When the reaction RuO4 → RuO4* (between the inhibitors) at a full inhibitor layer of aniline (bound by aniline → C6H6N* + ½ H2; 5.4 per nm²), less one molecule per cell, on bare copper(111) (supercell area 1.48 nm², p$_{gas}$ = 10 Pa) is calculated with transition-state theory on optB88-vdW//r2SCAN+rVV10 (remark: not checked against measurements; from a constrained structure, not a true saddle; the adsorbed precursor is ionized, so this holds only at about one per cell; the top may be a constrained point on the way into the layer; with estimated vibrations), the Arrhenius activation energy of the surface reaction starting from the adsorbed state at 250 °C is 1.13 eV and the log10 of the rate constant from the adsorbed state in s⁻¹ at 250 °C is 1.1.
When the reaction O-H* + Hf(NMe2)4 → O-Hf(NMe2)3* + HNMe2 (Hf(NMe2)4 = tetrakis(dimethylamido)hafnium) at a full inhibitor layer of trichloro(propyl)silane (bound by Si(nPr)Cl3 + H* → SiC3H7Cl2* + HCl; 2.5 per nm²), less one molecule per cell, on a-HfO$_{2}$ (6.7 OH/nm²) (supercell area 1.19 nm², p$_{gas}$ = 10 Pa) is calculated with transition-state theory on r2SCAN+rVV10 (remark: not checked against measurements; a surface atom is drawn up, over an unknown barrier; from a constrained structure, not a true saddle; one patch of a glass that a learned potential made; the top may be a constrained point on the way into the layer; with estimated vibrations), the Arrhenius activation energy of the surface reaction starting from the adsorbed state at 250 °C is 1.15 eV, the log10 of the first-order pre-exponential factor for reaction of the adsorbed species in s⁻¹ at 250 °C is 9.9, the log10 of the rate constant from the adsorbed state in s⁻¹ at 250 °C is -1.1, the log10 of the rate constant of the reverse reaction in s⁻¹ at 250 °C is 2.8 and the decadic logarithm of the reaction probability per incident molecule at 250 °C is -12.1.
We ran transition-state theory on rev-vdW-DF2//r2SCAN+rVV10 on the reaction Hf(NMe2)4 → C8H23HfN4* + H* (by C-H scission; Hf(NMe2)4 = tetrakis(dimethylamido)hafnium) at a full inhibitor layer of hexanethiol (bound by HexSH → C6H13S* + ½ H2; 6.1 per nm²) on bare W(110) (1.48 nm² cell, gas at 10 Pa) (remark: not checked against measurements; from a constrained structure, not a true saddle; the inhibitors move aside, over an unknown barrier; with estimated vibrations) and found that its Arrhenius activation energy of the surface reaction starting from the adsorbed state at 250 °C is 10.87 eV, its log10 of the rate constant from the adsorbed state in s⁻¹ at 250 °C is -96.2 and its decadic logarithm of the reaction probability per incident molecule at 250 °C is -113.2.
We ran transition-state theory on r2SCAN+rVV10 on the reaction O-H* + MoO2Br2 → O-MoO2Br* + HBr on TiN(111) surface with a full O monolayer at bulk-continuation N sites, one in three O present as O-H (supercell area 0.93 nm², p$_{gas}$ = 10 Pa) (remark: this method missed its lab check on sticking probabilities; crowded by its periodic images; the adsorbed molecule is an ion; the path was followed in a higher electronic state) and found that its Arrhenius activation energy of the surface reaction starting from the adsorbed state at 250 °C is 0.99 eV, its log10 of the first-order pre-exponential factor for reaction of the adsorbed species in s⁻¹ at 250 °C is 12.5 and its log10 of the rate constant from the adsorbed state in s⁻¹ at 250 °C is 3.0.
We ran transition-state theory on r2SCAN+rVV10 on the reaction aniline → NHPh* + H* (by N-H scission) on bare rhodium(111) (supercell area 0.99 nm², p$_{gas}$ = 10 Pa) (remark: this method missed its lab check on sticking probabilities; r2SCAN+rVV10's magnetism here may be an artefact) and found that its Arrhenius activation energy of the surface reaction starting from the adsorbed state at 250 °C is 0.89 eV, its log10 of the first-order pre-exponential factor for reaction of the adsorbed species in s⁻¹ at 250 °C is 13.7, its log10 of the rate constant from the adsorbed state in s⁻¹ at 250 °C is 5.1, its log10 of the rate constant of the reverse reaction in s⁻¹ at 250 °C is 6.0 and its decadic logarithm of the reaction probability per incident molecule at 250 °C is 0.0.
When the reaction O-H* + MoO2Cl2 → O-MoO2Cl* + HCl at a full inhibitor layer of pivalic acid (bound by tBuCOOH + OH* → C5H9O2* + H2O; 2.8 per nm²), less one molecule per cell, on a-SiO$_{2}$ (4.1 OH/nm²) (supercell area 1.45 nm², p$_{gas}$ = 10 Pa) is calculated with transition-state theory on HSE06-D3(BJ)//r2SCAN+rVV10 (remark: not checked against measurements; one patch of a glass that a learned potential made; the slab has a lower form; with estimated vibrations), the Arrhenius activation energy of the surface reaction starting from the adsorbed state at 400 °C is 0.82 eV, the log10 of the rate constant from the adsorbed state in s⁻¹ at 400 °C is 7.1, the log10 of the rate constant of the reverse reaction in s⁻¹ at 400 °C is 10.7 and the decadic logarithm of the reaction probability per incident molecule at 400 °C is -5.1.
We ran transition-state theory on r2SCAN+rVV10 on the reaction O-H* + Hf(NMe2)4 → O-Hf(NMe2)3* + HNMe2 (Hf(NMe2)4 = tetrakis(dimethylamido)hafnium) at a full inhibitor layer of aniline (bound by aniline + OH* → C6H6N* + H2O; 2.7 per nm²) on a-TiO$_{2}$ (4.1 OH/nm²) (supercell area 1.46 nm², p$_{gas}$ = 10 Pa) (remark: not checked against measurements; one patch of a glass that a learned potential made; with estimated vibrations) and found that its Arrhenius activation energy of the surface reaction starting from the adsorbed state at 250 °C is 1.02 eV, its log10 of the first-order pre-exponential factor for reaction of the adsorbed species in s⁻¹ at 250 °C is 13.1, its log10 of the rate constant from the adsorbed state in s⁻¹ at 250 °C is 3.3 and its decadic logarithm of the reaction probability per incident molecule at 250 °C is -0.2.
We ran transition-state theory on rev-vdW-DF2//r2SCAN+rVV10 on the reaction MoO2Cl2 → MoOCl2* + O* at a full inhibitor layer of aniline (bound by aniline → C6H6N* + ½ H2; 2.6 per nm²) on bare molybdenum(110) (supercell area 1.54 nm², p$_{gas}$ = 10 Pa) (remark: not checked against measurements; the adsorbed precursor is ionized, so this holds only at about one per cell; the inhibitors move aside, over an unknown barrier; with estimated vibrations) and found that its Arrhenius activation energy of the surface reaction starting from the adsorbed state at 400 °C is 0.52 eV, its log10 of the rate constant from the adsorbed state in s⁻¹ at 400 °C is 7.6 and its base-10 logarithm of the per-site forward rate in s⁻¹ at 400 °C, assuming no reverse reaction is 1.5.
We ran transition-state theory on optB88-vdW//r2SCAN+rVV10 on the reaction Ru(tmm)(CO)3 → C7H5O3Ru* + H* (by C-H scission; Ru(tmm)(CO)3 = tricarbonyl(trimethylenemethane)ruthenium) at a full inhibitor layer of pivalic acid (bound by tBuCOOH → C5H9O2* + ½ H2; 3.8 per nm²), less one molecule per cell, on bare Ru(0001) (1.57 nm² cell, gas at 10 Pa) (remark: not checked against measurements; from a constrained structure, not a true saddle; the inhibitors move aside, over an unknown barrier; the top may be a constrained point on the way into the layer; with estimated vibrations) and found that its Arrhenius activation energy of the surface reaction starting from the adsorbed state at 250 °C is 0.60 eV, its log10 of the rate constant from the adsorbed state in s⁻¹ at 250 °C is 6.3, its log10 of the rate constant of the reverse reaction in s⁻¹ at 250 °C is 6.5 and its decadic logarithm of the reaction probability per incident molecule at 250 °C is -5.6.
We ran transition-state theory on rev-vdW-DF2//r2SCAN+rVV10 on the reaction O-[C3H9Si]* + MoCl5 → O-MoCl4* + [C3H9Si]Cl at a full inhibitor layer of (dimethylamino)trimethylsilane (bound by SiMe3(NMe2) + H* → SiC3H9* + C2H7N; 3.0 per nm²) on hydroxylated m-ZrO$_{2}$(-111) surface (4.5 bridging OH/nm²) (supercell area 1.33 nm², p$_{gas}$ = 10 Pa) (remark: not checked against measurements; a higher saddle may lie on the way; a surface atom is drawn up, over an unknown barrier; an unconfirmed saddle; other bonds change too; with estimated vibrations) and found that its Arrhenius activation energy of the surface reaction starting from the adsorbed state at 400 °C is 0.65 eV, its log10 of the rate constant from the adsorbed state in s⁻¹ at 400 °C is 7.2, its log10 of the rate constant of the reverse reaction in s⁻¹ at 400 °C is 0.3 and its decadic logarithm of the reaction probability per incident molecule at 400 °C is -7.7.
When the reaction N-H* + MoOF4 → N-MoOF3* + HF on amorphous Si3N4 with 4.3 NH2 and 4.3 NH per nm² (1.16 nm² cell, gas at 10 Pa) is calculated with transition-state theory on optB88-vdW//r2SCAN+rVV10 (remark: r2SCAN+rVV10 missed its lab check on sticking probabilities; an electron probably moves on adsorption; its edge-sharing tetrahedra may be unusually reactive; one patch of a glass that a learned potential made; the slab has a lower form; with estimated vibrations), the Arrhenius activation energy of the surface reaction starting from the adsorbed state at 250 °C is 0.74 eV and the log10 of the rate constant from the adsorbed state in s⁻¹ at 250 °C is 7.0.
When the reaction HfCl4 → HfCl3* + Cl* at a full inhibitor layer of (dimethylamino)trimethylsilane (bound by SiMe3(NMe2) → SiC5H14N* + ½ H2; 1.8 per nm²), less one molecule per cell, on bare platinum(111) (supercell area 1.67 nm², p$_{gas}$ = 10 Pa) is calculated with transition-state theory on rev-vdW-DF2//r2SCAN+rVV10 (remark: not checked against measurements; an unconfirmed saddle; with estimated vibrations), the Arrhenius activation energy of the surface reaction starting from the adsorbed state at 250 °C is 0.46 eV, the log10 of the rate constant from the adsorbed state in s⁻¹ at 250 °C is 8.7, the log10 of the rate constant of the reverse reaction in s⁻¹ at 250 °C is 10.5 and the base-10 logarithm of the per-site forward rate in s⁻¹ at 250 °C, assuming no reverse reaction is 4.1.